r2SCAN+rVV10 predicts that SiCl$_{4}$ adsorbate on the clean (10-10) surface of ruthenium (undissociated, 1.09 molecules/nm²) (remark: at best metastable, as a reacted form is lower in r2SCAN+rVV10) has a length of the shortest adsorbate-to-surface Cl-Ru bond of 2.40 Å, a length of the shortest adsorbate-to-surface Si-Ru bond of 2.32 Å and a largest change in Si–Cl bond distance upon adsorption of 0.323 Å.